RbKCo4Te4 (C2/m), without spin polarization | r2SCAN meta-GGA (remark: doubtful: it includes the strain energy of another functional's geometry) | energy relative to the ferromagnetic start 122.7 meV per Co atom
Co5Pd3 (R3m), without spin polarization | r2SCAN+rVV10 (remark: doubtful: it includes the strain energy of another functional's geometry) | energy relative to the ferromagnetic start 685.8 meV per Co atom